Simulation summary

Substitutional Zn on the La site (ZnLa) in hexagonal lanthana [P-3m1] (q = 0, S = 1/2, approximate Cs symmetry) was studied in HSE (remark: a lower, rearranged state exists), where its net spin on all the La atoms equals -0.01 electrons, its net spin on all the O atoms equals 1.01 electrons and its net spin on all the Zn atoms equals 0.00 electrons.

A vacancy–La defect pair (VO–LaZr) in monoclinic zirconium dioxide [P2_1/c] (q = 0, S = 1/2, 3-fold coordinated O site with a mean Zr–O distance of 2.09 Å, approximate C1 symmetry) was studied in DD-PBE0 on HSE06 geometries, where its net spin on all the La atoms equals 0.19 electrons, its net spin on all the O atoms equals 0.29 electrons and its net spin on all the Zr atoms equals 0.52 electrons.